Calculated properties

Task: estimate the r2SCAN + one-dimensional multiphonon theory with HSE06 coupling result for interstitial Ti in monoclinic HfO2 in P21/c (net spin 0 μB at charge +2 and 1 μB at charge +1) (remark: the spin is unsure; a lower electronic state was found; from an extrapolated curve; other routes probably dominate; depends on where the coupling is taken; such values missed their lab check badly, and real capture can be far faster).
Answer: electron capture cross section by direct multiphonon emission at 300 K for the defect in charge state +2 3.6e-18 cm²

Task: estimate the r2SCAN + one-dimensional multiphonon theory with HSE06 coupling result for a vacancy of N next to a vacancy of Si in beta-Si3N4 in P63/m (on the N site with 3 Si neighbours at a mean 1.73 Å, net spin 3 μB at charge +2 and 2 μB at charge +1) (remark: the same atoms are lower as another defect; the spin is unsure; one charge would lose its carrier to a band; such values missed their lab check badly, and real capture can be far faster).
Answer: direct MPE hole capture cross section at 300 K (initial charge +1) 1e-23 cm²

Q: What does HISS + one-dimensional multiphonon theory with HSE06 coupling give for the point defect V_In in cubic InP in F-43m, cubic (net spin moment: 2 μB for charge -1, 1 μB for charge -2) (remark: the same atoms are lower as another defect; the spin is unsure; the carrier changes its orbital on the way; from an extrapolated curve; other routes probably dominate; such values missed their lab check badly, and real capture can be far faster)?
A: The direct MPE hole capture cross section at 300 K (initial charge -2) is 3.3e-16 cm².

Task: estimate the HSE06 + one-dimensional multiphonon theory result for Al on Zr's site in monoclinic ZrO2 in P21/c (net spin 2 μB at charge +1 and 1 μB at charge 0) (remark: the same atoms are lower as another defect; the host also self-traps holes; from an extrapolated curve; such values missed their lab check badly, and real capture can be far faster).
Answer: direct MPE hole capture cross section at 300 K (initial charge 0) 1.9e-15 cm², direct MPE hole capture cross section at 150 K (initial charge 0) 1.8e-15 cm², direct MPE hole capture cross section at 450 K (initial charge 0) 1.9e-15 cm², direct multiphonon rate coefficient for hole capture at T = 300 K into the defect with initial charge q = 0 1.2e-08 cm³/s and Ea of the hole-capture cross-section σp(T) around 300 K (initial charge state q = 0) 0.00 eV

Q: What does HISS + one-dimensional multiphonon theory with HSE06 coupling give for the point defect B_Si in 4H-SiC (hexagonal Si site, spin moment 1 μB in charge state 0 and 0 μB in charge state -1) (remark: the carrier changes its orbital on the way; such values missed their lab check badly, and real capture can be far faster)?
A: The electron capture cross section by direct multiphonon emission at 300 K for the defect in charge state 0 is 2.3e-23 cm².

Q: What does r2SCAN + one-dimensional multiphonon theory with HSE06 coupling give for the (V_Ga + Sn_Ga) complex in wurtzite GaN in P6_3mc, hexagonal (net spin moment: 2 μB for charge 0, 1 μB for charge -1) (remark: the carrier moves to other atoms on the way, and a lower barrier may exist; from an extrapolated curve; other routes probably dominate; such values missed their lab check badly, and real capture can be far faster)?
A: The electron capture cross section by direct multiphonon emission at 300 K for the defect in charge state 0 is 5.7e-24 cm².

Task: estimate the r2SCAN + one-dimensional multiphonon theory with HSE06 coupling result for the point defect Ag_Ti in rutile TiO2 in P4_2/mnm, tetragonal (spin state with total moment 1 μB for defect charge 0 and 0 μB for defect charge -1, metastable form of the defect at charge 0) (remark: the spin is unsure; the carrier changes its orbital on the way; depends on the cell's size; the host also self-traps holes; other routes probably dominate; such values missed their lab check badly, and real capture can be far faster).
Answer: direct MPE hole capture cross section at 300 K (initial charge -1) 3.4e-19 cm²

Q: What does HSE06 + one-dimensional multiphonon theory give for the point defect Rh_Si in c-Si (net spin moment: 0 μB for charge +1, 1 μB for charge 0) (remark: from an extrapolated curve; other routes probably dominate; such values missed their lab check badly, and real capture can be far faster)?
A: The electron capture cross section by direct multiphonon emission at 300 K for the defect in charge state +1 is 1.4e-17 cm², the electron capture cross section by direct multiphonon emission at 150 K for the defect in charge state +1 is 2.7e-19 cm², the electron capture cross section by direct multiphonon emission at 450 K for the defect in charge state +1 is 9.5e-17 cm², the direct multiphonon rate coefficient for electron capture at T = 300 K into the defect with initial charge q = +1 is 2.9e-10 cm³/s and the local Arrhenius activation energy of the electron-capture cross-section σn at about 300 K, trap charge +1 before capture is 0.14 eV.

Task: estimate the DD-r2SCAN + one-dimensional multiphonon theory with HSE06 coupling result for N on O's site next to a vacancy of O in InGaZnO4 in P2/m (with its cations ordered, on the O site with 2 Ga + 2 Zn neighbours at a mean 1.99 Å and the O site with 2 Ga + 2 Zn neighbours at a mean 1.99 Å, net spin 1 μB at charge +2 and 0 μB at charge +1, in a metastable form at charge +2) (remark: the pair isn't bound at some charges; such values missed their lab check badly, and real capture can be far faster).
Answer: direct MPE hole capture cross section at 300 K (initial charge +1) 2.7e-18 cm²